Computed values

NpPbTl2I8 (P2/m)
functional: r2SCAN+U
formation enthalpy: -0.88 eV/atom

Zr2MgRb2Se6 (C2/m)
functional: r2SCAN+rVV10
formation enthalpy: -1.58 eV/atom